We ran r2SCAN+rVV10 on a freestanding (101)-oriented HfO₂ thin film 12 cation layers thick, cut from the ferroelectric orthorhombic Pca2_1 phase (polar axis c, 1×2 cell, with 1 × (O²⁻ added on the positive face and O²⁻ taken off on the negative face) per 73 Å² cell) (remark: not checked against measurements) and found that its σ_surf along the 5.01 Å cell vector (tension-positive convention) is -1.67 N/m, its surface stress f⊥ (perpendicular to the 5.01 Å cell edge, positive for tension) is 4.20 N/m and its absolute shear surface stress along the 5.01 Å lattice vector is 0.61 N/m.

When the reaction HfI4 → HfI4* (between the inhibitors) at a full inhibitor layer of ethanol (bound by EtOH → C2H5O* + ½ H2; 5.7 per nm²), less one molecule per cell, on clean ruthenium (0001) surface (1.57 nm² cell, gas at 10 Pa) is calculated with transition-state theory on r2SCAN+rVV10 (remark: not checked against measurements; from a constrained structure, not a true saddle; the inhibitors move aside, over an unknown barrier; the top may be a constrained point on the way into the layer; with estimated vibrations), the log10 of net reaction events per site per second at 150 °C, disregarding competing reactions is 2.5, the log10 of net reaction events per site per second at 250 °C, disregarding competing reactions is 1.7 and the log10 of net reaction events per site per second at 350 °C, disregarding competing reactions is 1.1.

When an H atom (neighbours In at 1.89 Å (which has 5 O), In at 1.93 Å (4 O); nearest O at 2.46 and 2.58 Å) at an O vacancy holding two H (charge 0; as two H on metals; the missing O was bonded to 3 In; nearest metals In at 1.9 Å, In at 2.2 Å, In at 2.3 Å, Zn at 2.9 Å and Zn at 3.2 Å) in amorphous In-Ga-Zn-O (In:Ga:Zn = 4:2:3) is calculated with r2SCAN meta-GGA (remark: such values missed their lab check, which had only other elements; a learned potential made the glass), the C_Q (e²qQ/h) of ²H is 0.068 MHz and the quadrupolar asymmetry parameter ηQ is 0.04.

When a Zn atom (bonded to 4 O at 1.90 to 1.99 Å) in indium zinc oxide (amorphous, 1 In per 2 Zn) (defect-free, quenched sample 1) is calculated with r2SCAN meta-GGA (remark: such values missed their lab check; a learned potential made the glass), the ⁶⁷Zn NQCC (C_Q) is -18.1 MHz and the quadrupolar asymmetry parameter ηQ is 0.33.

We ran RPBE//rev-vdW-DF2 on the reaction Ir(Me-amd)(CO)* → Ir(CO)* + Me-amd* on Ir(111) (Me-amd: N,N'-dimethylacetamidinate) and found that its ETS − EIS, with the adsorbed reactant as initial state is 0.07 eV.

We ran scalar-relativistic r2SCAN on an isolated pair of neutral Zr and Pd atoms (lowest electronic state found) and found that its E(HOMO) at a distance of 1.3 Å is -3.38 eV, its E(HOMO) at a distance of 1.4 Å is -3.43 eV, its E(HOMO) at a distance of 1.5 Å is -3.47 eV, its E(HOMO) at a distance of 1.6 Å is -3.51 eV, its E(HOMO) at a distance of 1.8 Å is -3.57 eV and its E(HOMO) at a distance of 2 Å is -3.62 eV.

When the clean TiC(100) surface with an adsorbed Rh_3 cluster is calculated with r2SCAN+rVV10 (remark: this method missed its lab check; reactions weren't searched for, so a lower one may exist), the energy difference E(surface bonds broken) − E(lowest intact form) is -0.18 eV.

We ran r2SCAN-D4//ωB97X-D3(BJ) on the gas-phase ion-pair formation e⁻ + InMe2 → InMe⁺ + CH3⁻ + e⁻ (remark: not checked against measurements) and found that its minimum energy thermochemically required for the reaction at 0 K is 8.45 eV.